Simulation summary

alpha-Al2O3 (R-3c), Cr on Al's site
functional: DFT-r2SCAN
Bader charge of the Cr atom (defect charge +3): 2.29 e
Bader charge of the Cr atom (defect charge +2): 2.21 e
Bader charge of the Cr atom (defect charge +1): 2.09 e
Bader charge of the Cr atom (defect charge 0): 1.85 e
Bader charge of the Cr atom (defect charge -1): 1.45 e
Bader charge of the Cr atom (defect charge -2): 0.91 e

zinc-blende InAs (F-43m), Cr on In's site
functional: r2SCAN+rVV10
Bader charge of the Cr atom (defect charge +1): 1.04 e
Bader charge of the Cr atom (defect charge 0): 1.02 e

Cu2O (cuprous oxide) (Pn-3m), Cr substitutional on Cu (Cr_Cu)
functional: DFT-r2SCAN
Bader charge of the Cr atom (defect charge +1): 1.15 e
Bader charge of the Cr atom (defect charge 0): 0.93 e

Cr on S's site in free-standing monolayer 2H-WS2
functional: DFT-HSE06
remark: such sites, shapes and spins missed their lab check
Bader charge of the Cr atom (charge -1): 0.68 e

As2Se3 (arsenic triselenide) (C2/m), Cr substitutional on As (Cr_As), 4i lattice site, nearest-neighbour shell of 6 Se atoms, mean separation 2.68 Å
functional: r2SCAN+rVV10
Bader charge of the Cr atom (defect charge 0): 1.25 e

ordered Sc0.125Al0.875N (Cm), Cr substitutional on Sc (Cr_Sc), ordered alloy
functional: DFT-r2SCAN
Bader charge of the Cr atom (defect charge +3): 1.91 e
Bader charge of the Cr atom (defect charge +2): 1.84 e
Bader charge of the Cr atom (defect charge +1): 1.75 e
Bader charge of the Cr atom (defect charge 0): 1.58 e
Bader charge of the Cr atom (defect charge -1): 1.28 e
Bader charge of the Cr atom (defect charge -2): 0.88 e

tetragonal PbTiO3 (P4mm), interstitial Cr
functional: DFT-r2SCAN
remark: this charge state isn't settled
Bader charge of the Cr atom (defect charge 0): 1.19 e

zinc-blende AlP (F-43m), interstitial Cr
functional: DFT-r2SCAN
Bader charge of the Cr atom (defect charge +2): 0.90 e
Bader charge of the Cr atom (defect charge +1): 0.75 e

ordered In0.125Al0.875N (Cm), Cr interstitial (Cr_i), ordered alloy
functional: DFT-r2SCAN
remark: this charge state isn't settled
Bader charge of the Cr atom (defect charge +2): 1.01 e
Bader charge of the Cr atom (defect charge +1): 0.51 e

magnesium aluminate spinel, Cr substitutional on Mg (Cr_Mg)
functional: DFT-r2SCAN
Bader charge of the Cr atom (defect charge +4): 2.23 e
Bader charge of the Cr atom (defect charge +3): 2.14 e
Bader charge of the Cr atom (defect charge +2): 2.03 e
Bader charge of the Cr atom (defect charge +1): 1.84 e
Bader charge of the Cr atom (defect charge 0): 1.45 e
Bader charge of the Cr atom (defect charge -1): 0.89 e

wurtzite aluminum nitride, Cr substitutional on Al (Cr_Al)
functional: DFT-r2SCAN
Bader charge of the Cr atom (defect charge +3): 1.92 e
Bader charge of the Cr atom (defect charge +2): 1.85 e
Bader charge of the Cr atom (defect charge +1): 1.75 e
Bader charge of the Cr atom (defect charge 0): 1.59 e
Bader charge of the Cr atom (defect charge -1): 1.28 e
Bader charge of the Cr atom (defect charge -2): 0.86 e

substitutional Cr on the W site next to Se vacancy in freestanding 2H-WSe2 monolayer
functional: DFT-HSE06
remark: such sites, shapes and spins missed their lab check
Bader charge of the Cr atom (charge -1): 1.03 e
distance from the Cr atom to its nearest neighbour, Se (charge -2): 2.44 Å
Bader charge of the Cr atom (charge -2): 1.06 e

ZrO2 (zirconia) (P42/nmc), Cr interstitial (Cr_i)
functional: DFT-r2SCAN
remark: this charge state isn't settled
Bader charge of the Cr atom (defect charge +6): 2.13 e
Bader charge of the Cr atom (defect charge +5): 1.96 e
Bader charge of the Cr atom (defect charge +4): 1.94 e
Bader charge of the Cr atom (defect charge +3): 1.75 e
Bader charge of the Cr atom (defect charge +2): 1.48 e
Bader charge of the Cr atom (defect charge +1): 1.18 e

anatase TiO2 (I41/amd), Cr on Ti's site
functional: DFT-r2SCAN
Bader charge of the Cr atom (defect charge +2): 2.32 e
Bader charge of the Cr atom (defect charge +1): 2.23 e
Bader charge of the Cr atom (defect charge 0): 2.12 e
Bader charge of the Cr atom (defect charge -1): 1.91 e

GeSi3 (P-4m2), Cr on Si's site, an ordered alloy, on the 2g site with 2 Si + 2 Ge neighbours at a mean 2.38 Å
functional: DFT-r2SCAN
remark: may be far off, from a poor partition
Bader charge of the Cr atom (defect charge 0): 0.69 e
Bader charge of the Cr atom (defect charge -1): 0.70 e

corundum-type gallium oxide, Cr substitutional on Ga (Cr_Ga)
functional: DFT-r2SCAN
Bader charge of the Cr atom (defect charge +3): 2.28 e
Bader charge of the Cr atom (defect charge +2): 2.20 e
Bader charge of the Cr atom (defect charge +1): 2.09 e
Bader charge of the Cr atom (defect charge 0): 1.86 e